a mean-field microkinetic model on rev-vdW-DF2 (worse than guessing on published processes) run on Rh(111) surface under thermal ALD of Rh with RhH(CO)₄, O₂ and H₂ supplied in turn, doses: 10 Pa for 2 s then 100 Pa for 10 s then 100 Pa for 10 s, with 5 s purges (remark: this model missed its lab check; the model has no sink for the precursor's carbon, so any that stays limits growth; no sign that the precursor is stable; the precursor may go on decomposing, so the real window may end far lower; the film may be impure) finished: upper edge of the ALD window within the scanned range of 50 to 400 °C = 75 °C
a mean-field microkinetic model on rev-vdW-DF2 (worse than guessing on published processes) run on thermal Ir ALD on Ir(111) with (MeCp)Ir(CHD) as the precursor, O₂ as the first co-reactant and H₂ as the second, doses: 10 Pa for 2 s then 100 Pa for 10 s then 100 Pa for 10 s, with 5 s purges, chd: 1,3-cyclohexadiene (remark: this model missed its lab check; the model has no sink for the precursor's carbon, so any that stays limits growth; no sign that the precursor is stable; the precursor may go on decomposing, so the real window may end far lower; the film may be impure; near this end, the outcome rests on a by-product's vapour pressure, which is very unsure; near this end, etching may be this functional's error) finished: upper edge of the ALD window within the scanned range of 50 to 400 °C = 350 °C
a mean-field microkinetic model on RPBE//rev-vdW-DF2 (worse than guessing on published processes) run on three-step Ru(butadiene)(ethylbenzene)/O₂/NH₃ thermal ALD process for Ru on Ru(0001), doses: 10 Pa for 2 s then 100 Pa for 10 s then 100 Pa for 10 s, with 5 s purges, PhEt: ethylbenzene (remark: this model missed its lab check; the precursor already loosens a ligand as it lands; the model has no sink for the precursor's carbon, so any that stays limits growth; no sign that the precursor is stable) finished: upper edge of the ALD window within the scanned range of 50 to 400 °C = 400 °C